First-principles data

Calculations on Ag₂MgF₈ (space group P2₁/c, #14) (wavelength: 193) with HSE06 with independent particles yield a linear absorption coefficient at a wavelength of 193 nm from HSE06 hybrid-functional bands of 96.99 per μm, a HSE06 high-frequency dielectric constant in the independent-particle approximation of 2.90 and an Abbe value based on the HSE06 electronic structure of 16.3.

Calculations on HfZrC (space group R-3m) with r2SCAN yield an rms group velocity of electrons at the Fermi energy of 3.22 10⁵ m/s, a Drude plasma frequency for E ∥ a of 3.15 eV, a plasma frequency along the b axis of 3.15 eV, a c-axis plasma frequency of 1.30 eV and a ratio of the second-smallest to the smallest plasma frequency of 2.4.

With r2SCAN, intrinsic part, bands filled at 300 K, we obtain for MgTa₉MoGa (space group P3c1, #158) a r2SCAN SHC of -584 ħ/e S/cm and a SHC for spin along the spin-current direction (r2SCAN) of 188 ħ/e S/cm.

With Boltzmann equation in PET-MAD, on a structure that the potential relaxed and DFT didn't, we obtain for Cs₅Mg₂Bi₃ (space group Cmcm, #63) (temperature: 300) an average phonon thermal conductivity at room temperature from Boltzmann transport with an ML potential of 0.37 W/m-K, a κ_L along the highest-κ_L direction (BTE, MLIP, 300 K) of 0.55 W/m-K, a phonon thermal conductivity κ_ph in the direction where it is lowest, from the Boltzmann equation with an ML potential at room temperature of 0.28 W/m-K, a κ_L anisotropy (max/min) at room temperature from the phonon BTE with an ML potential of 2.00, a mean phonon thermal conductivity κ_ph at room temperature for isotopically pure material (Boltzmann transport, machine-learned force field) of 0.38 W/m-K and an average fractional linewidth Γ/ω at room temperature from the phonon BTE with an ML potential of 3.78 %.

With r2SCAN, we obtain for ScZr₂Pd (space group Cmcm, #63) a Fermi velocity of 2.82 10⁵ m/s.

With r2SCAN+rVV10, we obtain for a (1 3 1) slab of CaNiCo₂O₆ (space group C2/m, #12) (NSP calculation) a specific surface energy of 1.52 J/m2.

With HSE06, we obtain for Tl₆UO₁₂ (space group R-3, #148) (temperature: 300) a largest principal value of the lattice thermal conductivity tensor at room temperature (HSE06, phonon BTE) of 1.97 W/m-K, a HSE06-BTE average κ_lat at room temperature with no isotope scattering of 1.77 W/m-K, a τ_4ph⁻¹/τ_tot⁻¹ for heat-carrying phonons at room temperature (HSE06, Boltzmann equation) of 11.0 %, a MFP below which phonons contribute 50% of κ_lat at room temperature (HSE06, BTE) of 4.4 nm, an aa component of the lattice thermal conductivity tensor at room temperature (phonon Boltzmann equation, DFT-HSE06) of 1.67 W/m-K and a bb component of the lattice thermal conductivity tensor at room temperature (BTE with HSE06 force constants) of 1.67 W/m-K.

With r2SCAN, we obtain for B₄AsP₃ (space group I-42m, #121) a computed minimum vertical gap between the valence and conduction bands of 1.53 eV.